Computed values

We ran DFT (r2SCAN) on stannite CZGS (uniaxial strain ε = +2% along [001]) and found that its median energy of the optical transitions is 5.089 eV, its energy relative to the unstrained cell is 1.309 meV/atom and its uniaxial stress, positive in tension is 1.294 GPa.

When Co3Pd2Si5 (C2/m) is calculated with MACE-MPA-0 (machine-learned potential), the shear modulus (Hill average) is 51.83 GPa, the Young's modulus (Hill average) is 140.2 GPa, the Poisson's ratio (Hill average) is 0.353, the longitudinal speed of sound in a polycrystal is 5.727 km/s, the transverse speed of sound in a polycrystal is 2.733 km/s and the elastic Debye temperature is 392.4 K.

When Cu2ZnGeTe4 (Aem2) is calculated with MACE-MPA-0 (machine-learned potential), the volume is 28.7 Å³ per atom.

When Fe6Sc2N (P4/mmm) is calculated with PET-OMat-S (machine-learned potential), the formation energy is -0.13 eV per atom.

We ran DFT (LDA) on RhSn2 (Fddd) (remark: doubtful: it includes the strain energy of another functional's geometry) and found that its formation energy is -0.35 eV per atom.

When ordered ScZr0.5Ti0.5Co2 (P4/mmm) (biaxial ε_∥ = +3.6%, (100) plane) is calculated with DFT (LDA), the density of states within about 0.2 eV of the Fermi level is 0.804 states/eV per atom, the spin polarisation near the Fermi level is 8.31 % and the largest spin moment on one atom is 0.621 μB.

We ran PET-MAD-S 1.6 (machine-learned potential) on Mg2TiAu2Ga2 (R-3m) and found that its bulk modulus is 99 GPa.

When HfSnS2Se2 (C2/m) is calculated with r2SCAN+rVV10, the theoretical band gap is 0.00 eV.

We ran DFT (LDA) on Sn3Br4I2 (P-3m1) (-1% biaxial strain in the (0001) plane) (remark: doubtful) and found that its hole mass (harmonic mean over directions) is 1.310 m_e.

We ran DFT (r2SCAN) on Mg3P2O8 (Cmce) and found that its density is 3.439 g/cm³, its mean distance to the nearest neighbour is 1.650 Å, its lattice constant a is 5.884 Å, its lattice constant b is 10.90 Å, its lattice constant c is 7.913 Å and its mean distance from the P site to its 4 nearest neighbours is 1.549 Å. In the lab, Mg3P2O8 (farringtonite, P21/c) shows a density of 2.76 g/cm³ (calculated X-ray density).

When MnBiO4 (I4_1/amd) (magnetic moments in a 90° spiral) is calculated with hybrid DFT (HSE06), the theoretical band gap is 1.20 eV.

When Bi2Si3O9 (P6_3/m) is calculated with HSE06+D3, the theoretical smallest direct gap is 5.166 eV.